- tetragonal SrNi$_{2}$B$_{2}$N [#139]: PBEsol+DMFT maximum PM-phase persistent d-shell moment 0.051 Bohr magnetons, maximum instantaneous local moment of a d shell 1.034 Bohr magnetons, m*/m$_{band}$ 1.191
- tetragonal ZrVBi [#139], on the lattice of ZrVSb: PBEsol+DMFT maximum PM-phase persistent d-shell moment 0.271 Bohr magnetons, maximum instantaneous local moment of a d shell 1.875 Bohr magnetons, m*/m$_{band}$ 1.234